Simulation summary

IrRh4Al5 (P4/mmm), (101) surface, 11.7 Å film by HSE06 → E$_{vac}$ − E$_F$ 3.53 eV
PdZrAs2 (P4/nmm), (100) surface, 9.7 Å film by HSE06 → E$_{vac}$ − E$_F$ 4.53 eV
Ag8In (I4/mmm), (001) surface, 8.3 Å film by HSE06 → E$_{vac}$ − E$_F$ 4.18 eV
CoNi2Al2 (R-3m), (0001) surface, 9.7 Å film by r2SCAN → E$_{vac}$ − E$_F$ 4.71 eV
(100) MgNiTi surface (No. 129), 6.0 Å thick film by r2SCAN → E$_{vac}$ − E$_F$ 3.67 eV
(111) Pb$_3$Yb surface (No. 221), 8.3 Å thick film by HISS+SOC → E$_{vac}$ − E$_F$ 3.77 eV
(101) In$_2$Ir surface (No. 140), 10.7 Å thick film by r2SCAN → E$_{vac}$ − E$_F$ 4.38 eV
(110) MoNbW$_2$ surface (No. 225), 11.2 Å thick film by r2SCAN+SOC → E$_{vac}$ − E$_F$ 4.66 eV
BaLa3 (P4/mmm), (110) surface, 7.9 Å film by r2SCAN+SOC → E$_{vac}$ − E$_F$ 2.53 eV
(11$\bar{2}$0) C$_2$Hf$_4$InZn surface (No. 187), 6.5 Å thick film by PBEsol → E$_{vac}$ − E$_F$ 3.35 eV
(10$\bar{1}$0) Cu$_3$Ga$_2$Sc surface (No. 194), 7.2 Å thick film by r2SCAN → E$_{vac}$ − E$_F$ 4.40 eV
(101) Pt$_5$Ti$_4$Zn surface (No. 123), 11.1 Å thick film by vdW-DF2 → E$_{vac}$ − E$_F$ 4.61 eV
CoNi2Se4 (C2/m), (001) surface, 5.3 Å film by HSEsol → E$_{vac}$ − E$_F$ 5.51 eV
Fe2RhAu, (100) film, about 8 Å thick ({110} on the underlying tetragonal axes) by TM → E$_{vac}$ − E$_F$ 4.81 eV
(11$\bar{2}$0) C$_3$Nb$_3$Zr surface (No. 160), 6.3 Å thick film by HISS → E$_{vac}$ − E$_F$ 3.35 eV
Au3Cu, (0001) film, about 12 Å thick ({0001} on the underlying hexagonal axes), with Pd for the outermost Au by r2SCAN → E$_{vac}$ − E$_F$ 5.05 eV
(110) Al$_3$Au$_4$ surface (No. 139), 7.3 Å thick film by SCAN+rVV10 → E$_{vac}$ − E$_F$ 4.90 eV
MoNbTaW, slab model of the (110) surface, thickness: approx. 9 Å by r2SCAN → E$_{vac}$ − E$_F$ 4.71 eV
MAX-phase V2GaC, (10-10) facet, t_film = 7.5 Å by HSE06 → E$_{vac}$ − E$_F$ 3.93 eV
(100) Ga$_2$InLaPt surface (No. 129), 8.8 Å thick film by r2SCAN → E$_{vac}$ − E$_F$ 4.03 eV
UWC2 (Pnma), (001) surface, 11.0 Å film by SG4 → E$_{vac}$ − E$_F$ 4.69 eV
(001) AgMnSnTe$_3$ surface (No. 11), 9.3 Å thick film by HISS (remark: doubtful) → E$_{vac}$ − E$_F$ 5.21 eV
RhGe (Pnma), (001) surface, 12.9 Å film by PBEsol → E$_{vac}$ − E$_F$ 4.63 eV
(100) B$_2$HfNi$_2$ surface (No. 139), 6.8 Å thick film by HSE06 → E$_{vac}$ − E$_F$ 4.29 eV